First-principles data

| Compound | Case | Method | Remark | Binding energy of 2 F atoms relative to separate interstitials 3.7 Å into amorphous Al2O3 (positive if bound), Fermi level at the amorphous InGaZn4O7 valence-band edge [eV] | Dissociation energy into 2 separate interstitial F atoms 3.7 Å into amorphous Al2O3 (positive if bound), Fermi level at midgap in amorphous InGaZn4O7 [eV] | Interstitial-F binding energy (positive if bound) relative to 2 separate F_i 3.7 Å into amorphous Al2O3, Fermi energy at the a-InGaZn4O7 CBM [eV] |
|---|---|---|---|---|---|---|
| V_O–2F complex near the interface of a-Al2O3 on a-InGaZn4O7 | 0.1 Å deep in a-Al2O3, measured from interface 1 | HSE06 | one site in one model; a nearby site is lower; a lower state of another sort isn't counted; a lower structure may be missing; not checked against measurements | 2.07 | 3.21 | 3.21 |